{"compound": "Zr2Ta3Si4", "space_group": "Pnma", "method": "DFT (r2SCAN)", "E_surf for the lowest-energy termination of the most easily formed face [J/m2]": 1.98, "work function of the most stable termination of the lowest-energy surface [eV]": 4.69}
{"compound": "MgCdSi2As4", "space_group": "I-4", "method": "DFT (r2SCAN)", "E_surf for the lowest-energy termination of the most easily formed face [J/m2]": 0.64}
{"compound": "Sc5GeTe4", "space_group": "I4/m", "method": "DFT (r2SCAN)", "E_surf for the lowest-energy termination of the most easily formed face [J/m2]": 0.44}
{"compound": "laitakarite (Bi4Se3)", "method": "r2SCAN+D4", "E_surf for the lowest-energy termination of the most easily formed face [J/m2]": 0.14, "work function of the most stable termination of the lowest-energy surface [eV]": 5.04}